Simulation summary

Crystal; Symmetry; Method; Result
La3CI6; P-1; r2SCAN meta-GGA; theoretical energy gap 0.87 eV
hafnium vanadium telluride (HfVTe); P4/nmm; r2SCAN meta-GGA; E_f -0.45 eV/atom